Simulation summary

Task: estimate the ωB97M-V/SMD//B3LYP-D4 result for the first transition state in the aqueous oxidation of the Cd-S bond of Cd(OH)(H2O)2-SH (a cluster model of CdS) by H2O2 (3 further explicit waters, etchant at 1 mol/L, multistep oxidation; at this point: Cd-O forms and Cd-O breaks).
Answer: Wiberg bond order (WBO) of the cadmium–sulfur bond to the leaving group 0.36, IAO net charge q(Cd) of the central atom 1.49 e, net atomic charge of the leaving S from IAO population analysis -0.78 e and Wiberg index of the developing Cd···O bond 0.04